Calculated properties

HSE06 on r²SCAN geometries predicts that a Zn atom (neighbours O at 1.95, 1.98, 2.01 and 2.06 Å; H at 1.81 Å; nearest metal Ga at 2.89 Å; 1.81 Å from the defect) at interstitial H (charge 0; as H on metal; nearest metals Zn at 1.8 Å, Zn at 2.3 Å, Zn at 2.4 Å, Ga at 2.7 Å and Ga at 2.8 Å) in Ga-Zn-O in the amorphous phase (Ga:Zn at. ratio 1:2) (remark: a learned potential made the glass; the structure isn't a minimum in HSE06; this form is never the stable one in HSE06) has a s-orbital spin population in the atom's PAW sphere of -0.005 electrons, an α minus β p-electron population in the atom's PAW sphere of 0.006 electrons and a net spin of d character in the atom's projector augmented-wave sphere of 0.040 electrons.
r2SCAN predicts that an O atom (neighbours Ga at 1.80 Å (which has 3 O), Zn at 1.94 Å (4 O), Zn at 2.00 Å (5 O); 3.05 Å from the defect) at an O vacancy (charge +1; the missing O was bonded to 2 Ga and 1 Zn; nearest metals Ga at 1.4 Å, Ga at 1.7 Å, Zn at 2.6 Å, Zn at 3.1 Å and Zn at 3.2 Å) in Ga-Zn-O in the amorphous phase (Ga:Zn at. ratio 1:5) (remark: a learned potential made the glass; the structure isn't a minimum in HSE06; this form is never the stable one in HSE06) has a s-orbital spin population in the atom's PAW sphere of 0.002 electrons and an α minus β p-electron population in the atom's PAW sphere of 0.064 electrons.
r2SCAN predicts that an O atom (neighbours Zn at 1.96 Å (which has 4 O), In at 2.18 Å (4 O), In at 2.19 Å (3 O), In at 2.22 Å (5 O); 3.36 Å from the defect) at an O vacancy holding one H (charge 0; as H on metal; the missing O was bonded to 2 In and 1 Zn; nearest metals In at 1.9 Å, In at 2.2 Å, Zn at 2.4 Å, Ga at 3.4 Å and Ga at 3.6 Å) in am-InGaZnO4 (remark: a learned potential made the glass; it may ionize in a larger cell; this form is never the stable one in HSE06) has a s-orbital spin population in the atom's PAW sphere of 0.011 electrons and an α minus β p-electron population in the atom's PAW sphere of 0.059 electrons.
LAK on r²SCAN geometries gives an In atom (neighbours O at 2.11, 2.12, 2.19, 2.21, 2.25 and 2.44 Å; nearest metal Ga at 3.10 Å; 4.38 Å from the defect) at an O vacancy (charge +1; the missing O was bonded to 1 In, 1 Ga and 1 Zn; nearest metals Ga at 1.7 Å, In at 2.3 Å, Zn at 2.4 Å, In at 2.9 Å and Zn at 3.2 Å) in amorphous phase of In-Ga-Zn-O with 4:2:3 cation stoichiometry (remark: a learned potential made the glass; it may ionize in a larger cell; this form is never the stable one in HSE06) a s-orbital spin population in the atom's PAW sphere of 0.002 electrons, an α minus β p-electron population in the atom's PAW sphere of 0.000 electrons and a net spin of d character in the atom's projector augmented-wave sphere of 0.000 electrons.
r2SCAN predicts that an In atom (neighbours O at 2.03, 2.12, 2.14, 2.21 and 2.24 Å; nearest metal Zn at 3.04 Å; 4.92 Å from the defect) at an O vacancy holding one H (charge 0; as H on metal; the missing O was bonded to 2 In and 2 Zn; nearest metals In at 2.0 Å, Zn at 2.1 Å, In at 2.2 Å, Zn at 2.3 Å and Zn at 3.0 Å) in In-Zn-O in the amorphous phase (In:Zn at. ratio 1:1) (remark: a learned potential made the glass; it may ionize in a larger cell; this form is never the stable one in HSE06) has a s-orbital spin population in the atom's PAW sphere of 0.002 electrons, an α minus β p-electron population in the atom's PAW sphere of 0.004 electrons and a net spin of d character in the atom's projector augmented-wave sphere of 0.005 electrons.
HSE06 on r²SCAN geometries predicts that an O atom (neighbours Ga at 1.96 Å (which has 4 O), Zn at 2.00 Å (4 O), In at 2.23 Å (6 O); H at 1.94 Å; 1.94 Å from the defect) with the most spin in its sphere at interstitial H (charge 0; as H on metal; nearest metals Ga at 1.8 Å, Zn at 2.6 Å, Zn at 2.7 Å, Ga at 2.7 Å and In at 3.1 Å) in amorphous phase of In-Ga-Zn-O with 5:1:6 cation stoichiometry (remark: a learned potential made the glass; this form is never the stable one in HSE06) has a s-orbital spin population in the atom's PAW sphere of 0.011 electrons and an α minus β p-electron population in the atom's PAW sphere of 0.308 electrons.
r2SCAN gives an O atom (neighbours Ga at 1.88 Å (which has 4 O), Ga at 2.05 Å (5 O), In at 2.16 Å (4 O), Ga at 2.33 Å (6 O); 3.24 Å from the defect) at an O vacancy (charge +1; the missing O was bonded to 1 In, 1 Ga and 1 Zn; nearest metals In at 2.0 Å, Ga at 2.1 Å, Zn at 2.2 Å, Ga at 3.3 Å and Ga at 3.7 Å) in amorphous In-Ga-Zn oxide (In:Ga:Zn = 1:4:1) (remark: a learned potential made the glass; this form is never the stable one in HSE06) a s-orbital spin population in the atom's PAW sphere of 0.008 electrons and an α minus β p-electron population in the atom's PAW sphere of 0.061 electrons.
HSE06 on r²SCAN geometries gives an In atom (neighbours O at 2.10, 2.11, 2.21, 2.23 and 2.36 Å; nearest metal Ga at 3.10 Å; 1.71 Å from the defect) at an O vacancy (charge +1; the missing O was bonded to 2 In and 1 Ga; nearest metals In at 1.7 Å, Ga at 2.0 Å, In at 2.3 Å, In at 3.0 Å and In at 3.4 Å) in amorphous phase of In-Ga-Zn-O with 3:1:1 cation stoichiometry (remark: a learned potential made the glass; it may ionize in a larger cell; this form is never the stable one in HSE06) a s-orbital spin population in the atom's PAW sphere of 0.063 electrons, an α minus β p-electron population in the atom's PAW sphere of 0.041 electrons and a net spin of d character in the atom's projector augmented-wave sphere of 0.006 electrons.
r2SCAN predicts that an O atom (neighbours Ga at 1.86 Å (which has 4 O), Ga at 1.88 Å (4 O), Ga at 1.92 Å (3 O); 3.09 Å from the defect) at an O vacancy (charge +1; the missing O was bonded to 2 Ga and 1 Zn; nearest metals Ga at 1.8 Å, Zn at 2.2 Å, Ga at 2.9 Å, Zn at 2.9 Å and Ga at 3.2 Å) in Ga-Zn-O in the amorphous phase (Ga:Zn at. ratio 1:1) (remark: a learned potential made the glass; this form is never the stable one in HSE06) has a s-orbital spin population in the atom's PAW sphere of 0.006 electrons and an α minus β p-electron population in the atom's PAW sphere of 0.035 electrons.
LAK on r²SCAN geometries gives a Zn atom (neighbours O at 1.94, 1.97, 1.97 and 2.03 Å; nearest metal Zn at 2.74 Å; 4.12 Å from the defect) at an O vacancy (charge +1; the missing O was bonded to 1 In and 2 Ga; nearest metals Ga at 1.8 Å, In at 2.3 Å, Ga at 2.6 Å, Ga at 3.4 Å and Ga at 3.8 Å) in amorphous phase of In-Ga-Zn-O with 2:3:1 cation stoichiometry (remark: a learned potential made the glass; this form is never the stable one in HSE06) a s-orbital spin population in the atom's PAW sphere of 0.006 electrons, an α minus β p-electron population in the atom's PAW sphere of 0.004 electrons and a net spin of d character in the atom's projector augmented-wave sphere of 0.000 electrons.
r2SCAN predicts that an O atom (neighbours Zn at 1.91 Å (which has 4 O), Zn at 1.92 Å (4 O), Zn at 1.92 Å (4 O); 2.51 Å from the defect) with the most spin in its sphere at interstitial H (charge 0; as H on metal; nearest metals Zn at 1.7 Å, Zn at 1.8 Å, Zn at 2.1 Å, Zn at 3.0 Å and Zn at 3.1 Å) in In-Zn-O in the amorphous phase (In:Zn at. ratio 1:5) (remark: a learned potential made the glass; the structure isn't a minimum in HSE06; this form is never the stable one in HSE06) has a s-orbital spin population in the atom's PAW sphere of 0.003 electrons and an α minus β p-electron population in the atom's PAW sphere of 0.137 electrons.
HSE06 on r²SCAN geometries predicts that an In atom (neighbours O at 2.09, 2.12, 2.15, 2.16 and 2.16 Å; nearest metal In at 3.17 Å; 5.38 Å from the defect) at an O vacancy (charge +1; the missing O was bonded to 1 In, 2 Ga and 1 Zn; nearest metals In at 1.8 Å, Ga at 2.1 Å, Zn at 2.1 Å, Ga at 2.2 Å and In at 3.8 Å) in amorphous phase of In-Ga-Zn-O with 3:1:2 cation stoichiometry (remark: a learned potential made the glass; it may ionize in a larger cell; this form is never the stable one in HSE06) has a s-orbital spin population in the atom's PAW sphere of 0.004 electrons, an α minus β p-electron population in the atom's PAW sphere of 0.001 electrons and a net spin of d character in the atom's projector augmented-wave sphere of 0.000 electrons.
LAK on r²SCAN geometries predicts that an In atom (neighbours O at 2.11, 2.14, 2.16, 2.20, 2.22 and 2.40 Å; nearest metal In at 3.16 Å; 2.77 Å from the defect) at interstitial H (charge 0; as H on metal; nearest metals Zn at 1.7 Å, In at 2.7 Å, In at 2.7 Å, In at 2.8 Å and In at 3.0 Å) in amorphous phase of In-Ga-Zn-O with 4:1:1 cation stoichiometry (remark: a learned potential made the glass; this form is never the stable one in HSE06) has a s-orbital spin population in the atom's PAW sphere of -0.002 electrons, an α minus β p-electron population in the atom's PAW sphere of -0.002 electrons and a net spin of d character in the atom's projector augmented-wave sphere of 0.001 electrons.
r2SCAN predicts that a Ga atom (neighbours O at 1.87, 1.90, 1.97, 2.02 and 2.07 Å; nearest metal Ga at 2.96 Å; 4.14 Å from the defect) at an O vacancy (charge +1; the missing O was bonded to 3 Ga; nearest metals Ga at 1.7 Å, Ga at 2.0 Å, Ga at 2.3 Å, Ga at 3.1 Å and Ga at 3.2 Å) in am-Ga2O3 (remark: a learned potential made the glass; this form is never the stable one in HSE06) has a s-orbital spin population in the atom's PAW sphere of 0.004 electrons, an α minus β p-electron population in the atom's PAW sphere of 0.003 electrons and a net spin of d character in the atom's projector augmented-wave sphere of 0.001 electrons.
HSE06 on r²SCAN geometries predicts that a Zn atom (neighbours O at 1.92, 1.93 and 1.97 Å; nearest metal Zn at 2.61 Å; 1.98 Å from the defect) at an O vacancy (charge +1; the missing O was bonded to 1 In, 1 Ga and 2 Zn; nearest metals Zn at 1.7 Å, Zn at 2.0 Å, In at 2.3 Å, Ga at 2.9 Å and Ga at 3.7 Å) in amorphous phase of In-Ga-Zn-O with 1:1:2 cation stoichiometry (remark: a learned potential made the glass; this form is never the stable one in HSE06) has a s-orbital spin population in the atom's PAW sphere of 0.034 electrons, an α minus β p-electron population in the atom's PAW sphere of 0.044 electrons and a net spin of d character in the atom's projector augmented-wave sphere of 0.013 electrons.
HSE06 on r²SCAN geometries predicts that an O atom (neighbours Ga at 1.81 Å (which has 3 O), Ga at 1.83 Å (3 O), Zn at 2.04 Å (4 O); 2.63 Å from the defect) at an O vacancy holding one H (charge 0; as H on metal; the missing O was bonded to 1 Ga and 3 Zn; nearest metals Ga at 1.8 Å, Zn at 1.9 Å, Zn at 2.2 Å, Zn at 2.7 Å and Zn at 3.3 Å) in amorphous phase of In-Ga-Zn-O with 1:3:6 cation stoichiometry (remark: a learned potential made the glass; this form is never the stable one in HSE06) has a s-orbital spin population in the atom's PAW sphere of 0.005 electrons and an α minus β p-electron population in the atom's PAW sphere of 0.054 electrons.